First-principles data

1. ZnAl2GeN4 [I-42m, no. 121]: r²SCAN volume 10.8 Å³/atom
2. thulium nickel boride TmNiB4 [Pbam, no. 55], (211)-oriented surface: RPBE (remark: on (211), with the saddle 0.33 eV below the gas) barrier to splitting gaseous H2S in RPBE 0.00 eV
3. rubidium platinum sulfide RbPt2S3 [R-3m, no. 166]: r²SCAN shear modulus 17 GPa, Young's modulus 44 GPa
4. Li-Mg-Rh compound LiMg3Rh2 [Fd-3m, no. 227], (110)-oriented surface: r²SCAN surface energy 1.25 J/m2
5. zirconium gallium phosphide Zr4GaP [P4/mcc, no. 124], (112)-oriented surface: r²SCAN+rVV10 work function 3.54 eV
6. Ca6HfO8 [Fm-3m]: HSE computed least direct gap 5.85 eV, computed band gap with spin-orbit coupling 5.79 eV
7. YSc7In8Se16 [C2/m], (12-1) surface: r²SCAN surface energy 0.36 J/m2
8. ordered Mg0.25Cd0.25Zn0.5Se [I-42m, no. 121], Ag_i defect: a hydrogen-like model (on r²SCAN+rVV10's band mass) (remark: a hydrogen-like estimate) defect's donor level, below the conduction-band bottom 0.03 eV, defect's deepest level, from the nearer band edge 0.03 eV
9. TcFe8 [Fmmm], (001) surface: r²SCAN surface energy 2.53 J/m2
10. zirconium oxide Zr4O [R-3, no. 148], (0001)-oriented surface, slab: large: r²SCAN adsorption energy of H by r2SCAN -1.28 eV
11. As2Te2S [C2/m, no. 12], (101)-oriented surface: r²SCAN+rVV10 surface energy 0.24 J/m2
12. W-Mo compound WMo2 [Fmmm, no. 69]: r²SCAN density 13.21 g/cm³, energy above competing phases 6 meV/atom, cohesive energy 6.41 eV/atom, states at Fermi level 0.48 per eV per atom
13. strontium cadmium oxide Sr2CdO3 [Immm, no. 71]: HSE computed least direct gap 3.54 eV, computed band gap with spin-orbit coupling 3.23 eV
14. titanium nitride Ti3N2 [C2/m, no. 12], V_N^{0} defect: r²SCAN change of the net moment by a vacancy 0.00 μB
15. nickel silicide Ni3Si4 [R-3m, no. 166], F_i defect: r²SCAN (remark: with the framework broken) binding energy of one added F atom 1.86 eV
16. Ba5Ga4Se10 [C2], (110) surface: r²SCAN surface energy 0.41 J/m2